Computed values

## Ta at the Σ9 (114)[11̄0] symmetric tilt grain boundary in fcc Rh, substituting for Rh, 3.26 solute atoms per nm²
r2SCAN meta-GGA results
shortest Ta–Ta interatomic distance: 2.69 Å
nearest-neighbour Ta–Rh spacing (minimum): 2.76 Å
Ta solute Bader net charge: 1.29 e
expansion normal to the boundary relative to the clean boundary: 0.05 Å